DFT results

A surface Cu atom (bonded to H and 9 Cu, and to C of the adsorbate; 0.4 Å above the adsorbate-free surface's top heavy atom) beside the adsorbed product of the step C5H5* → C5H4* + H* (earlier: Cp is adsorbed alone) on bare Cu(111) (coverage 1.14 per nm²) was studied in r2SCAN ΔSCF on r2SCAN+rVV10 geometries (remark: its lab check passed, but had no case like this; the product may have lower forms), where its core-level Cu 2p3/2 binding energy (from the Fermi level, calibrated to one measured line) equals 932.58 eV, its core-level Cu 2p3/2 binding-energy shift (relative to the substrate's own line) equals -0.23 eV, its initial-state part of the Cu 2p3/2 shift (relative to the substrate's own line) equals -0.02 eV and its final-state (screening) part of the Cu 2p3/2 shift (relative to the substrate's own line) equals -0.21 eV.
Within rev-vdW-DF2, the reaction Al(N(CH3)2)(Me-amd)* → Al(N(CH3)2)* + Me-amd* on Al-terminated Ni2Al3(10-11) (Me-amd: N,N'-dimethylacetamidinate) is found to have a Al-N distance in the transition state (breaking bond) of 2.36 Å, a magnitude of the transition state's imaginary frequency (rigid slab) of 36 cm-1 and a zero-point correction to the forward barrier of 0.02 eV.
Within DFT-r2SCAN, a vanadium-on-Ti substitution in ordered PbZr0.5Ti0.5O3 [R3m] is found to have a unpaired electrons (charge +1) of 0.0, a unpaired electrons (charge 0) of 1, a unpaired electrons (charge -1) of 2, a unpaired electrons (charge -2) of 3, a local moment on the V atom (charge 0, in its PAW sphere) of 0.97 μB and a local moment on the V atom (charge -1, in its PAW sphere) of 1.76 μB.
Within LDA + Kubo-Greenwood on PBEsol geometries, random substitution of tungsten by tin in W (tungsten) [Im-3m] (6.0 per 100 lattice sites, atoms at rest, averaged over directions) (remark: spin-orbit coupling, which is left out, would probably raise it) is found to have a residual resistivity of 67.0 μΩ cm and a residual resistivity per defect concentration of 11 μΩ cm per % of sites.
Within HISS, a Si vacancy near the SiO2 interface on both polar faces of 4H-SiC (model 4) (1.3 Å into the 4H-SiC from interface 2, the C face, (000-1), of 4H-SiC against SiO2, at a site bonded to 4 C) (remark: one site in one model; shallow levels aren't counted; the defect moves or rebonds away from this site; includes a wider rearrangement of the stack) is found to have a stable charge with the Fermi level at the VBM of 4H-SiC of 2 e and a stable charge with the Fermi level at the CBM of 4H-SiC of -1 e.
SiH2I2* → SiHI2* + H* on Si-terminated C54-TiSi2(111) with 8.8 Br/nm² preadsorbed (1.36 nm² cell) was studied in RPBE//rev-vdW-DF2 (remark: the layer has a lower arrangement that the search missed; the barrier may be too high, as the path starts above the reactants' lowest state; the surface itself rearranges; counts from the reactant's rearranged layer; the top may be too high, as its layer is in a higher form than the reactant's; the search may have missed a lower arrangement of the layer; may include a further rebuilding of the surface; the layer is metastable), where its energy of the transition state relative to the gas-phase reactant equals 3.01 eV.
Within ωB97X-D3(BJ) (ωB97X-V for some structures), the product complex of the gas-phase ligand exchange NiCl2 + AlI3 → NiClI + AlClI2 (triplet) is found to have an entropy at 298 K and 1 bar relative to the separated reactants of -150.5 J/(mol K).
the ligand-exchange pathway from Mo(CH2CHCH2)4 + BH3 to MoH(CH2CHCH2)3 + BH2CH2CHCH2 in the gas phase was studied in transition-state theory with Eckart tunneling on PBE0-D3(BJ)//ωB97X-D3(BJ) (remark: not checked against measurements; the pair may be trapped as a complex), where its log10 of the rate constant in cm³ molecule⁻¹ s⁻¹ (100 °C, high-pressure limit) equals -18.6, its log10 of the rate constant in cm³ molecule⁻¹ s⁻¹ (200 °C, high-pressure limit) equals -17.4, its log10 of the rate constant in cm³ molecule⁻¹ s⁻¹ (300 °C, high-pressure limit) equals -16.6 and its log10 of the rate constant in cm³ molecule⁻¹ s⁻¹ (400 °C, high-pressure limit) equals -16.1.
Within RPBE//rev-vdW-DF2, Hf(NH2)F3 adsorbed on the Hf/N termination of HfN(100) (remark: the same calculation in rev-vdW-DF2 missed its lab check) is found to have a formation energy (against Hf(s), HF(g), NH3(g) and H2(g)) of -7.38 eV.
Within DD-PBE0 on r2SCAN geometries, an extra Mo atom in amorphous SrTiO3 (charge +6, Fermi level at mid-gap, mean over cells' lowest sites) (remark: not checked against measurements; a learned potential made the glass) is found to have a solution energy (against a free Mo atom) of -5.64 eV.
An O atom (bonded to 2 In and 1 Ga; 3.68 Å from the defect) at an O vacancy holding one H (charge -1; as H on metal; the missing O was bonded to 1 In and 2 Ga; nearest metals Ga at 1.8 Å, In at 2.1 Å, Ga at 2.1 Å, Ga at 3.4 Å and Ga at 3.6 Å) in amorphous In-Ga-O with In:Ga = 1:5 was studied in DFT-r2SCAN (remark: such values missed their lab check; a learned potential made the glass; metals trap two of the electrons, and in HSE06 such forms are almost never as stable as charge +1), where its quadrupole coupling C_Q of ¹⁷O equals 5.53 MHz and its field-gradient asymmetry η equals 0.72.
A Tc-on-Zr substitution (Tc_Zr) in monoclinic zirconia [P21/c] (charge -1, spin 1, about C1 symmetry, nucleus: O with 3 Zr at 2.09 to 2.16 Å, 2.71 Å from the atom with the most spin) was studied in DFT-HSE06, where its isotropic ¹⁷O hyperfine coupling a equals -13.1 MHz, its axial ¹⁷O hyperfine coupling b (A∥ = a + 2b) equals -2.60 MHz, its quadrupole coupling eQVzz/h of ¹⁷O equals 1.53 MHz, its field-gradient asymmetry η equals 0.48, its net spin on the atom (in its Voronoi cell) equals 0.040 electrons and its net s spin on the atom (in its PAW sphere) equals 0.003 electrons.
Within DFT-r2SCAN, an O atom (bonded to 3 Ga; 3.04 Å from the defect) at an O vacancy (charge 0; the missing O was bonded to 3 Ga; nearest metals Ga at 1.4 Å, Ga at 1.6 Å, Ga at 2.6 Å, Ga at 3.3 Å and Ga at 3.3 Å) in amorphous Ga-Zn-O with Ga:Zn = 5:1 (remark: not checked against measurements; a learned potential made the glass; includes a lasting rearrangement of the glass; with the core hole its sign may differ) is found to have an initial-state O 1s binding-energy shift (relative to its element's mean in the defect-free film) of -0.25 eV and an initial-state O 1s binding-energy shift (relative to the same atom without the defect) of -0.15 eV.
A Ga atom (bonded to 4 O; 2.97 Å from the defect) at interstitial H (charge +1; as a hydroxyl; nearest metals Ga at 2.4 Å, Ga at 2.4 Å, Ga at 2.8 Å, Zn at 2.9 Å and Ga at 3.0 Å) in amorphous In-Ga-Zn oxide (In:Ga:Zn = 1:4:1) was studied in LAK on r2SCAN geometries (remark: such values missed their lab check; a learned potential made the glass), where its quadrupole coupling C_Q of ⁷¹Ga equals 11.9 MHz.
A surface Al atom (bonded to 6 Al, and to N of the adsorbate; 0.6 Å above the adsorbate-free surface's top heavy atom; one of 2 alike) beside intact adsorbed ZrCp(NMe2)3 on adsorbate-free Al (111) facet (coverage 0.91 per nm²) was studied in RPBE ΔSCF on r2SCAN+rVV10 geometries (remark: its lab check passed, but had no case like this; partly dissociated, with a bond stretched by over 18%), where its core-level Al 2p3/2 binding energy (from the Fermi level, calibrated to one measured line) equals 72.95 eV and its core-level Al 2p3/2 binding-energy shift (relative to the substrate's own line) equals 0.30 eV.
An ordered monolayer of the phosphonic acid C10H6F17O3P (R-PO(OH)2 → RPO3H* + H*, R = 1H,1H,2H,2H-perfluorodecyl, H* on a surface anion) on bare MgO(100) (3.25 molecules per nm², 2 per cell) was studied in rev-vdW-DF2 (remark: this kind of calculation missed its lab check), where its monolayer thickness (from the uncoated surface's top atom to the molecules', not counting H) equals 15.2 Å.